Calculated properties

the reaction cyclo[C(CHCH2)CHCHCHCH]* → cyclo[C(CCH2)CHCHCHCH]* + H* on Ru/Si-terminated CsCl-type RuSi(110) precovered with 14.4 Si per nm² (0.97 nm² surface supercell) was studied in harmonic transition-state theory on rev-vdW-DF2 (remark: this method missed its lab check on clean surfaces' barriers; the surface itself rearranges; the layer rearranges into a higher form than its reference, and a lower one may exist; the barrier may be too high, as the path starts above the reactants' lowest state), where its log10 of the forward rate constant in s⁻¹ at 200 °C equals -2.5, its log10 of the forward rate constant in s⁻¹ at 300 °C equals 0.3 and its log10 of the forward rate constant in s⁻¹ at 400 °C equals 2.3.
Within finite-field PBEsol, those unreacted O-H bonds that were held in place (3 per cell) around the step O-H* + O-SiH3* → (O)2SiH2* + H2 (earlier: SiH3(NiPr2) binds at O-H and loses NiPr2 as HNiPr2) on amorphous SiO₂ slab bearing 4.1 OH per square nanometer of surface (1.5 nm² supercell) (remark: not checked against measurements; one small patch, and a learned potential made the glass; each bond is taken as a local mode) is found to have a summed IR stretch intensity (before the step, E ⊥ surface) of 64 km/mol.
Interstitial He in Pd (Fm-3m) (another low site, He next to 4 Pd, 1.61 Å from the nearest ideal Pd site) was studied in r²SCAN (remark: not checked against measurements; run without spin, though r2SCAN would give the crystal moments), where its energy above the r2SCAN ground-state configuration (He coordinated by 6 Pd, ZPE not included) equals 0.09 eV.
Within r²SCAN with half a core hole, an O atom (neighbours Ga at 1.85 Å (which has 4 O), In at 2.08 Å (5 O), In at 2.31 Å (5 O); 2.19 Å from the defect) at an O vacancy (charge +2; the missing O was bonded to 2 In and 2 Ga; nearest metals In at 2.1 Å, Ga at 2.2 Å, In at 2.2 Å, Ga at 2.5 Å and Ga at 3.7 Å) in amorphous In-Ga oxide (In:Ga = 2:1) (remark: such values missed their lab check; a learned potential made the glass) is found to have an O K-edge XANES onset shift (same atom, with defect minus without) of -0.78 eV and a change in oxygen K-edge X-ray absorption centroid energy from that of the same atom without the defect of -0.23 eV.
Substitutional rhenium on the silicon site (Re(Si)) in 4H-SiC (4H polytype, hexagonal silicon site, q = +1, 2 unpaired spins, without phonon-carrier scattering, orientation-averaged) was studied in r²SCAN + T-matrix and Boltzmann transport (remark: this method missed its lab check on dopants that give free carriers; the defect's scattering is probably a little low; leaves out scattering by the defect's spin or reorientation), where its lattice contribution to the thermal conductivity at 300 K with 1 × 10¹⁷ defects per cm³ equals 421 W m-1 K-1, its lattice thermal conductivity κL (300 K, 1e18 defects/cm³) equals 383 W m-1 K-1, its phonon contribution to the thermal conductivity at 300 K with 1 × 10¹⁹ defects per cm³ equals 288 W m-1 K-1 and its 300 K lattice thermal conductivity at a defect density of 1E20 cm-3 equals 135 W m-1 K-1.
CHCNH* → CCNH* + H* on Pt(111) was studied in harmonic transition-state theory on optB88-vdW//rev-vdW-DF2 (remark: the same calculation in rev-vdW-DF2 missed its lab check on barriers), where its log10 of the forward rate constant in s⁻¹ at 200 °C equals 4.3, its log10 of the forward rate constant in s⁻¹ at 300 °C equals 5.9, its log10 of the forward rate constant in s⁻¹ at 400 °C equals 7.0 and its log10 of the reverse rate coefficient in s⁻¹ per surface site at 300 °C, for unit coverages of the reacting species equals 6.5.
Within RPBE, Ta diffusion along the Σ7 (21-30)[0001] symmetric tilt grain boundary in hcp Ru (remark: the same calculation in r2SCAN missed its lab check) is found to have a sum of migration energy along [45̄10] and any defect formation energy of 3.79 eV.
Those unreacted Si-H bonds that were held in place (5 per cell) around the step Si-H* + CoCp2 → Si-C5H5* + CoH(C5H5) on hydrogen-terminated silicon (100)-(2×1) with one hydrogen atom at each end of every dimer (1.2 nm² supercell) was studied in finite-field PBEsol (remark: not checked against measurements; the product may have lower forms; each bond is taken as a local mode), where its total integrated IR intensity of their stretching bands after the step (out-of-plane polarization) equals 60 km/mol.
the reaction Al(N(CH3)2)Cl2* → AlCl2* + N(CH3)2* on Al-terminated Ni2Al3(10-11) was studied in r²SCAN+rVV10//rev-vdW-DF2 (remark: this method puts whole depositions too far uphill), where its reaction energy with each species adsorbed separately equals 0.50 eV.
the reaction Si₃H₈* → SiH₃SiHSiH₃* + H* on Si-terminated NiSi₂(111) precovered with 7.8 CO per nm² (1.15 nm² surface supercell) was studied in harmonic transition-state theory on optB88-vdW//rev-vdW-DF2 (remark: the same calculation in rev-vdW-DF2 missed its lab check on clean surfaces' barriers; the surface itself rearranges; the layer rearranges into a lower form than its reference; an adsorbed state may be short-lived; the layer has a lower arrangement that the search missed; counts from the reactant's rearranged layer; the top may be too high, as its layer is in a higher form than the reactant's; the layer is metastable), where its log10 of the forward rate constant in s⁻¹ at 200 °C equals 6.5, its log10 of the forward rate constant in s⁻¹ at 300 °C equals 7.4 and its log10 of the forward rate constant in s⁻¹ at 400 °C equals 8.1.
Within PBEsol on r²SCAN geometries, Co migration by the vacancy mechanism in Au (Fm-3m) (on Au's site, paired with a vacancy of Au) (remark: not checked against measurements) is found to have a migration barrier in all three dimensions of 0.91 eV, a peak energy of the highest impurity–vacancy exchange step, measured from the most strongly bound impurity–vacancy pair of 0.91 eV and a solute–vacancy binding energy (positive = attractive) of 0.03 eV.
Within RPBE on rescaled rev-vdW-DF2 geometries, the nitrogen atom adsorbed on the Sc termination of ScSi(010) (c < a < b setting, N coverage 1.7 nm⁻², lowest-energy site) (remark: the same calculation in rev-vdW-DF2 missed its lab check on pure metals; run without spin, though it may be magnetic) is found to have a ΔE_N = E(N*) + (3/2) E(H₂, gas) − E(*) − E(NH₃, gas) of 0.34 eV.
A C atom (bonded to 3 H and C; one of 6 alike) of intact adsorbed Al(iBu)3 on hydroxyl-covered (0001) face of alpha-Al₂O₃ bearing 15.3 bridged OH groups per square nanometre (adsorbed at a surface density of 0.73 × 10¹⁴ per cm²) was studied in r²SCAN+rVV10, where its r(C-H) equals 1.09 Å, its C–C bond length equals 1.53 Å and its height above the topmost non-hydrogen atom of the adsorbate-free surface equals 4.0 Å.
Within harmonic transition-state theory on RPBE//rev-vdW-DF2, MoOCl₄* → MoOCl₃* + Cl* on Si-terminated tetragonal MoSi₂(112) with 6.5 Cl/nm² preadsorbed (1.24 nm² surface supercell) (remark: the surface itself rearranges; the layer rearranges into a higher form than its reference, and a lower one may exist; an adsorbed state may be short-lived; the saddle has no imaginary mode on a rigid slab; may include a further rebuilding of the surface; may be too fast, as any rise to the separated fragments isn't counted; the reactant is unbound in this method, so this means little) is found to have a log10 of the forward rate constant in s⁻¹ at 200 °C of -14.2, a log10 of the forward rate constant in s⁻¹ at 300 °C of -9.9 and a log10 of the forward rate constant in s⁻¹ at 400 °C of -7.0.
Within rev-vdW-DF2, the band of the torsion of OH bonded to Hf (mixed with the motion of the slab's own bonds; one mode per cell) at the reacting site before the step O-H* + MoOCl4 → O-MoOCl3* + HCl on hydroxylated monoclinic HfO2(-111), with 2.3 terminal OH and 2.3 bridging OH per nm² (1.3 nm² cell) (remark: not checked against measurements; other bonds also changed, which the equation doesn't show; less sure, as it couples to atoms that were held) is found to have a surface-normal component of the infrared intensity per cell of 17 km/mol.
Within r²SCAN ΔSCF on r²SCAN+rVV10 geometries, an O atom (bonded to C, and to Ti of the surface) of intact adsorbed HCOOH on fluorinated anatase TiO2(101), with 5.2 terminal F and 5.2 bridging F per nm² (coverage 0.86 per nm²) (remark: not checked against measurements) is found to have an O 1s binding energy shift relative to O bonded to C in gas-phase HCOOH of 0.53 eV, a ΔBE_initial(O 1s) vs. O bonded to C in HCOOH(g) of 2.59 eV and a screening contribution to the O 1s binding energy shift with respect to O bound to C in gaseous HCOOH of -2.06 eV.
the reaction AlH3(N(CH3)3)* → AlH2(N(CH3)3)* + H* on Rh(111) precovered with 1.9 acac per nm² (1.57 nm² cell, acac: acetylacetonate) was studied in rev-vdW-DF2 (remark: this method missed its lab check on clean surfaces' barriers; it may split as it lands; the top lies below the separated reactants or products), where its Ea from the adsorbed reactant equals -0.02 eV.
Within GGA-PBEsol, substitutional Ir on the W site at the 1/2⟨111⟩ 71° mixed dislocation in W (Im3̄m, cubic) (Burgers vector b = 1/2⟨111⟩, ξ = ⟨111⟩, glide on (110), linear defect density of 1 per 8.2 Å) (remark: the same calculation in r2SCAN missed its lab check) is found to have a segregation energy to the dislocation, sign chosen so that positive means attraction of 1.28 eV.
a free-standing (100) film of 6 cation layers cut from antipolar orthorhombic (Pbca) ZrO2 (indexed on a 10.1 × 5.3 × 5.1 Å cell, with 2 × (O replaced by NH) on each face per 27 Å² cell) was studied in PBEsol on r²SCAN+rVV10 geometries (remark: not checked against measurements; the bare film is only metastable), where its reaction energy relative to the bare film per O replaced by NH, with NH₃ consumed and H₂O released (negative if favorable) equals 0.800 eV.
The band of the bend of IrH bonded to 9 Ir (the higher in wavenumber of 2 such; one mode per cell) at the reacting site before the step Br* + H* → HBr (earlier: HBr dissociates at a bond to H) on clean Ir(111) (1.0 nm² supercell) was studied in GGA-PBEsol (remark: such values missed their lab check in r2SCAN+rVV10), where its harmonic frequency equals 423 cm^-1.
the gas-phase protolysis Al(CH3CH(CH3)O)(CH3)2 + CH3C(O)OH → Al(CH3CH(CH3)O)(CH3C(O)O)(CH3) + CH4 was studied in CCSD(T)//ωB97X-D3(BJ), where its ΔrH(298 K) equals -215.5 kJ/mol.
C at an interstitial site near the interface between (0001)-oriented 4H-SiC and its Al₂O₃ overlayer (amorphous Al₂O₃ on 4H-SiC(0001̄) (C face), interface no. 2, 1.7 Å from the interface into the Al₂O₃, coordinated by 1 Al + 2 O at q = 0 and by 2 Al + 1 O at q = -4) was studied in HSE (remark: one site in one model; a metastable level; includes a wider rearrangement of the stack; involves a charge that breaks a bond of the interface's own; the defect moves or rebonds away from this site; not converged with the cell's size; this method missed its lab check), where its trap energy ET − EV for the -3/-4 transition, with EV of 4H-SiC equals 2.03 eV, its ε(-3/-4) relative to the conduction band minimum of 4H-SiC, measured downward equals 1.10 eV, its -3/-4 CTL referenced to the VBM of amorphous Al₂O₃ equals 4.33 eV and its conduction band minimum of amorphous Al₂O₃ minus the (-3/-4) charge transition level equals 1.11 eV.
a GaS-supported PtSSe layer (Se-Pt-S bottom to top) in AbbA BaC registry (registry given bottom first, anions in caps, strained to a shared lattice constant a) was studied in DFT-LDA (remark: not checked against measurements), where its valence band edge Ev relative to the vacuum above the top surface equals -6.476 eV and its conduction band edge Ec relative to the vacuum level on the upper side equals -5.027 eV.
Within r²SCAN+rVV10, an O vacancy with added H and OH near the interface of amorphous SiO2 on monolayer MoS2 (d_int = 1.8 Å (in a-SiO₂, from interface #1)) (remark: one site in one model; a lower structure may be missing; not checked against measurements) is found to have a passivation reaction energy (negative if exothermic) exchanging atoms with H2 molecules and O2 molecules (Fermi level at mid-gap of monolayer MoS2) of -5.47 eV and a passivation reaction energy (negative if exothermic) from H2O (Fermi level at mid-gap of monolayer MoS2) of -2.99 eV.
Within harmonic transition-state theory on r²SCAN+rVV10//rev-vdW-DF2, the reaction H₂* → 2 H* on Al-terminated Al₃Ta(110) precovered with 10.0 C per nm² (1.4 nm² surface supercell) (remark: the same calculation in rev-vdW-DF2 missed its lab check on clean surfaces' barriers; the surface itself rearranges; counts from the reactant's rearranged layer; may include a further rebuilding of the surface; a lower path may have been missed) is found to have a log10 γ (reaction probability per gas-phase collision with the surface, no blocking by the layer, 300 °C) of -4.2.
Within HSE06 on r²SCAN geometries, H_i at the Ga core of the Lomer edge dislocation in GaAs (F4̄3m, cubic) (Burgers vector 1/2⟨110⟩, line along ⟨110⟩, glide plane (001), core structure: 5/7 ring, one defect per 16.0 Å of line) (remark: the same calculation in r2SCAN missed its lab check in Si; includes the potential of a charged line, which depends on the cell; the crystal between the cell's cores is strongly sheared) is found to have a defect–dislocation binding energy at EF = EV + 0.28 eV, positive for attraction of 1.62 eV and a defect–dislocation binding energy at EF = EV + 0.69 eV, positive for attraction of 1.62 eV.
C migration by the interstitial mechanism in TaSi2 (P6222) was studied in RPBE on rescaled r²SCAN geometries (remark: not checked against measurements), where its migration barrier for 3D diffusion without ZPE correction equals 0.72 eV and its 3D diffusion barrier with r2SCAN zero-point correction equals 0.68 eV.
Within PBEsol on HSE06 geometries, an O vacancy with added 2 H (charge 0; 0.2 Å into the Si from the interface; nearest its centre are Si at 1.0 Å, H at 1.4 Å and O at 1.4 Å) in a stack of Al₂O₃/Si(001) (remark: atoms' shifts narrowly missed their lab check; one small model of the interface; includes a wider rearrangement of the stack) is found to have a defect-induced initial-state ΔEB(Si 2p) for one atom at a distance of 1.0 Å from the defect center of -0.41 eV, a defect-induced initial-state ΔEB(O 1s) for one atom at a distance of 1.4 Å from the defect center of 1.04 eV, a defect-induced initial-state ΔEB(Si 2p) for one atom at a distance of 2.5 Å from the defect center of 0.09 eV, a defect-induced initial-state ΔEB(Al 2p) for one atom at a distance of 2.6 Å from the defect center of 0.10 eV, a defect-induced initial-state Si 2p binding-energy shift for one atom 2.7 Å from the defect center (lower-valued of 2 site types at that distance) of -1.04 eV and an initial-state Si 2p core-electron binding energy shift (ΔCEBE) induced by the defect on one atom lying 2.7 Å from its centre, the higher in value of 2 classes at that radius of -0.02 eV.
Copper in an interstitial position (Cuᵢ) in periclase (MgO) (charge state +2, 1 unpaired electron, free-carrier scattering neglected) was studied in HSE06 (partly with r²SCAN force constants) + T-matrix and Boltzmann transport (remark: the same calculation in r2SCAN missed its lab check on dopants that give free carriers; the defect's scattering is probably a little low; leaves out scattering by the defect's spin or reorientation; may not be converged in the phonon mesh; rough, as an atom is too loosely held to be harmonic), where its critical defect density nc for a 10% loss of lattice thermal conductivity (LTC) at 300 K equals 7.2e+18 per cm³ and its critical defect density nc for a 50% loss of lattice thermal conductivity (LTC) at 300 K equals 1.1e+20 per cm³.
An O atom (bonded to 2 In, 1 Ga and 1 Zn at 1.89 to 2.33 Å) in amorphous indium gallium zinc oxide with an atomic ratio of In:Ga:Zn = 2:3:1 (defect-free, melt-quenched sample 3) was studied in LAK on r²SCAN geometries (remark: such values missed their lab check; a learned potential made the glass), where its ¹⁷O C_Q equals 2.96 MHz.
Within r²SCAN, heavily doped CdTe (F-43m) with 6.25% substitution of Cd by Cu ([Cu] = 9.0×10²⁰ cm⁻³) (periodic dopant array, charge state q = 0, cell fixed to the undoped r2SCAN+rVV10 lattice, no SOC) (remark: not checked against measurements) is found to have a scattering potential of the dopant for valence band holes (product of cell volume and r.m.s. matrix element, wave vector change 0.68 Å⁻¹, 0.19 eV from the band edge) of 140 eV Å³.
One Cl2 molecule in OH-containing amorphous SiO₂ (OH/Si molar ratio 1/6, cell composition Si₃₆O₇₅H₆) (at one supercell's bottleneck, with a closest Cl–H contact of 2.75 Å and its centre 2.2 Å from the nearest atom of the empty host) was studied in r²SCAN+rVV10 (remark: not checked against measurements; the glass is a bond-switching model), where its Ea for permeation (highest transition state on the easiest route through the glass vs. the free gas) equals 0.64 eV, its activation energy for diffusion, from the most stable site to the top of the easiest path through the glass equals 1.27 eV and its ZPVE contribution to the permeation energy barrier equals 0.04 eV.